Calculated properties

According to r2SCAN+rVV10, C6H4N2S2 [P2_12_12_1, orthorhombic] has an average Bader charge of C of 0.24 e, an average Bader charge of H of 0.13 e, an average Bader charge of N of -1.27 e and an average Bader charge of S of 0.29 e.
According to r2SCAN meta-GGA, ZrPd3Au4 [Immm, orthorhombic] has a maximum ρλ over the transport axes of 33.5 ×10⁻¹⁶ Ω m².
According to r2SCAN meta-GGA, Mg4HfPt5 [P4/mmm, tetragonal] (remark: elastically unstable) has a ρ_calc of 12.9 g/cc.
At the r2SCAN+U+rVV10 level, K2MnBr2Cl2 [Immm, orthorhombic] shows a m_e*[100] of 0.48 m_e, an effective mass of electrons along the crystallographic b axis of 1.6 m_e and an electron effective mass m_e* along the c direction of 2.0 m_e.